insertion MoBr₄(g) + SiCl₂(g) → Mo(SiBrCl₂)Br₃(g); ωB97M-V on a saddle from the learned potential OrbMol-v2 (remark: not checked against measurements; DFT didn't confirm this saddle); transition-state electronic energy relative to the separated reactants (triplet path, step 2 of 2) -86.4 kJ/mol
the gas-phase oxidative addition Ru(tmm)(CO)2 + PH3 → RuH(PH2)(tmm)(CO)2, tmm: trimethylenemethane; PW6B95-D3(BJ) on a saddle from the learned potential OrbMol-v2 (remark: not checked against measurements; DFT didn't confirm this saddle); transition-state electronic energy relative to the separated reactants (triplet path) 108.1 kJ/mol
gas-phase ligand exchange Nb((CH3)3CN)(N(CH3)2)3 + Si2H6 → NbH((CH3)3CN)(N(CH3)2)2 + CH3N(CH3)SiH2SiH3; PW6B95-D3(BJ) on a saddle from the learned potential OrbMol-v2 (remark: not checked against measurements; DFT didn't confirm this saddle); transition-state electronic energy relative to the separated reactants (singlet path) 0.3 kJ/mol
gas-phase protolysis NbH3Cp2 + HI → NbH3CpI + CpH; r²SCAN-D4 on a saddle from the learned potential OrbMol-v2 (remark: not checked against measurements; DFT didn't confirm this saddle); transition-state electronic energy relative to the separated reactants (singlet path, step 1 of 2) 80.1 kJ/mol
gas-phase ligand-exchange reaction WO₂Cl₂ + Al(C₂H₅)₃ → WO₂(C₂H₅)Cl + Al(C₂H₅)₂Cl; PBE0-D3(BJ) on a saddle from the learned potential OrbMol-v2 (remark: not checked against measurements; DFT didn't confirm this saddle); transition-state electronic energy relative to the separated reactants (singlet path) -58.7 kJ/mol
the gas-phase oxidative addition NbHCp2 + CH3OH → NbH2(CH3O)Cp2; PBE0-D3(BJ) on a saddle from the learned potential OrbMol-v2 (remark: not checked against measurements; DFT didn't confirm this saddle); transition-state electronic energy relative to the separated reactants (triplet path) 215.3 kJ/mol
gas-phase oxidative addition CuCp + HCl → CuHCpCl; PW6B95-D3(BJ) on a saddle from the learned potential OrbMol-v2 (remark: not checked against measurements; DFT didn't confirm this saddle); transition-state electronic energy relative to the separated reactants (singlet path) -28.8 kJ/mol
the gas-phase abstraction MoI4 + CH3 → MoI3 + CH3I; PBE0-D3(BJ) on a saddle from the learned potential OrbMol-v2 (remark: not checked against measurements; DFT didn't confirm this saddle); transition-state electronic energy relative to the separated reactants (quartet path) 9.9 kJ/mol
the gas-phase addition CrO2Cl2 + NH3 → Cr(NH2O)(OH)Cl2; PW6B95-D3(BJ) on a saddle from the learned potential OrbMol-v2 (remark: not checked against measurements; DFT didn't confirm this saddle); transition-state electronic energy relative to the separated reactants (singlet path, step 2 of 2) 60.0 kJ/mol
gas-phase oxygen transfer Ru(CH3)Cp(CO) + N2O → RuO(CH3)Cp(CO) + N2; PBE0-D3(BJ) on a saddle from the learned potential OrbMol-v2 (remark: not checked against measurements; DFT didn't confirm this saddle; a far lower saddle may exist); transition-state electronic energy relative to the separated reactants (triplet path, step 2 of 2) 61.1 kJ/mol
the gas-phase reaction HfCp2Cl2 + Si(NH2)4 → Hf(NHSi(NH2)3)Cp2Cl + HCl, second reactant: a molecular model of an amino group; surface modeled: silicon nitride; ωB97M-V on a saddle from the learned potential OrbMol-v2 (remark: not checked against measurements; DFT didn't confirm this saddle); transition-state electronic energy relative to the separated reactants (singlet path) 43.0 kJ/mol
gas-phase oxidative addition of CH₃OH to MoBr₄ to form MoH(CH₃O)Br₄; PW6B95-D3(BJ) on a saddle from the learned potential OrbMol-v2 (remark: not checked against measurements; DFT didn't confirm this saddle); transition-state electronic energy relative to the separated reactants (triplet path) 217.7 kJ/mol
the gas-phase oxidative addition Ir(EtCp)(CO) + CH4 → IrH(EtCp)(CH3)(CO); PBE0-D3(BJ) on a saddle from the learned potential OrbMol-v2 (remark: not checked against measurements; DFT didn't confirm this saddle; strong spin-orbit coupling is left out); transition-state electronic energy relative to the separated reactants (singlet path, step 2 of 2) -65.6 kJ/mol
insertion ZrF₄(g) + SiF₂(g) → Zr(SiF₃)F₃(g); PW6B95-D3(BJ) on a saddle from the learned potential OrbMol-v2 (remark: not checked against measurements; DFT didn't confirm this saddle); transition-state electronic energy relative to the separated reactants (singlet path, step 2 of 2) -66.0 kJ/mol
gas-phase oxidative addition of Si₂H₆ to IrCl₃ to form Ir(SiH₃)₂Cl₃; ωB97M-V on a saddle from the learned potential OrbMol-v2 (remark: not checked against measurements; DFT didn't confirm this saddle; strong spin-orbit coupling is left out); transition-state electronic energy relative to the separated reactants (singlet path) -101.8 kJ/mol
the gas-phase protolysis MoHF5 + H2 → MoH2F4 + HF; PBE0-D3(BJ) on a saddle from the learned potential OrbMol-v2 (remark: not checked against measurements; DFT didn't confirm this saddle); transition-state electronic energy relative to the separated reactants (singlet path) 83.0 kJ/mol